crystal & symmetry & method & maximum zone-centre vibrational frequency of the computational cell [cm-1] & highest spin moment of any atom [μB] \\
\hline
NaCeS$_2$ & R$\bar{3}$m & PBEsol & 248.4 & 0.884 \\